Calculated properties

crystal  system  theory  remark  C_Q(⁷¹Ga) [MHz]
amorphous In-Ga-Zn oxide (In:Ga:Zn = 1:4:1)  Ga atom (bonded to 4 O at 1.80 to 1.86 Å), defect-free, quenched sample 6  LAK on r2SCAN geometries  such values missed their lab check; a learned potential made the glass  -17.7
In-Ga-Zn oxide (amorphous, 1:2:1 metal atomic ratio)  Ga atom (bonded to 4 O; 3.48 Å from the defect) at an O vacancy holding one H (charge +1; as H on metal; the missing O was bonded to 1 In and 2 Ga; nearest metals Ga at 1.8 Å, Ga at 2.2 Å, In at 3.3 Å, In at 3.4 Å and Ga at 3.5 Å)  HSE06 on r2SCAN geometries  such values missed their lab check; a learned potential made the glass  -13.8